{"formula": "ordered ZnTe0.25S0.25Se0.5", "sg": "Cm", "xc": "PBEsol", "formation energy per atom [eV/atom]": -0.61}
{"formula": "UCu2P2O10", "sg": "C2/m", "xc": "r2SCAN", "formation energy per atom [eV/atom]": -2.23}
{"formula": "MnP-type SnPd", "xc": "BEEF-vdW", "formation energy per atom [eV/atom]": -0.48}
{"formula": "SrCuSb", "sg": "P6_3/mmc", "xc": "vdW-DF-cx", "formation energy per atom [eV/atom]": -0.71}
{"formula": "ordered AgSn1.5Ge0.5As3", "sg": "P1", "xc": "r2SCAN+rVV10", "remark": "doubtful: it includes the strain energy of another functional's geometry", "formation energy per atom [eV/atom]": -0.01}
{"formula": "Ir4In3Sn3", "sg": "P2/m", "xc": "rMS-RPBEl", "formation energy per atom [eV/atom]": -0.17}
{"formula": "WCo2", "sg": "Fd-3m", "case": "spins ferromagnetic", "xc": "r2SCAN", "remark": "doubtful: it includes the strain energy of another functional's geometry", "formation energy per atom [eV/atom]": 0.12}
{"formula": "Ti2NbWCo4Al4", "sg": "Cm", "xc": "SevenNet-l3i5 (machine-learned potential)", "formation energy per atom [eV/atom]": -0.39}
{"formula": "ordered Y2Si2.5Ge0.5", "sg": "C2/m", "xc": "PET-MAD-S 1.6 (machine-learned potential)", "formation energy per atom [eV/atom]": -0.72}
{"formula": "Rb2PdS2", "sg": "Cmc2_1", "xc": "vdW-DF3-opt1", "remark": "doubtful: it includes the strain energy of another functional's geometry", "formation energy per atom [eV/atom]": -1.02}
{"formula": "Fe5Co2Ni", "sg": "P4_2/mmc", "xc": "r2SCAN", "remark": "doubtful: it includes the strain energy of another functional's geometry", "formation energy per atom [eV/atom]": -0.12}
{"formula": "copper germanium sulfide", "sg": "Imm2", "experimental value": "Cu2GeS3 (Cc): formation enthalpy -213.7 kJ/mol, or -0.3691 eV/atom (298 K, EMF)", "xc": "MS-PBEl", "formation energy per atom [eV/atom]": -0.24}